DFT results

formula & system & functional & remark & result \\
\hline
amorphous InGaZnO4 & Zn atom (bonded to 5 O at 1.93 to 2.25 Å), defect-free, quenched sample 5 & r²SCAN with semicore states & such values missed their lab check; a learned potential made the glass & ⁶⁷Zn quadrupolar coupling constant C_Q -13.4 MHz \\
In-Zn-O in the amorphous phase (In:Zn at. ratio 1:3) & Zn atom (bonded to 4 O; 3.79 Å from the defect) at interstitial H (charge -1; as a hydroxyl; nearest metals Zn at 2.2 Å, Zn at 2.4 Å, Zn at 2.4 Å, In at 2.6 Å and Zn at 2.7 Å) & DFT (r2SCAN) & such values missed their lab check; a learned potential made the glass; it may ionize in a larger cell; metals trap two of the electrons, and in HSE06 such forms are almost never as stable as charge +1; includes a lasting rearrangement of the glass & ⁶⁷Zn quadrupolar coupling constant C_Q 47.1 MHz; EFG asymmetry parameter η 0.25 \\
In-Zn-O in the amorphous phase (In:Zn at. ratio 5:1) & Zn atom (bonded to 4 O; 3.28 Å from the defect) at an O vacancy (charge 0; the missing O was bonded to 4 In; nearest metals In at 2.1 Å, In at 2.2 Å, In at 2.6 Å, In at 2.7 Å and Zn at 3.3 Å) & HSE06 on r²SCAN geometries & such values missed their lab check; a learned potential made the glass; the structure isn't a minimum in HSE06 & ⁶⁷Zn quadrupolar coupling constant C_Q -21.3 MHz \\
Ga-Zn-O in the amorphous phase (Ga:Zn at. ratio 2:1) & Zn atom (bonded to 4 O at 1.89 to 1.99 Å), defect-free, quenched sample 1 & DFT (r2SCAN) & such values missed their lab check; a learned potential made the glass & ⁶⁷Zn quadrupolar coupling constant C_Q 25.4 MHz; EFG asymmetry parameter η 0.56 \\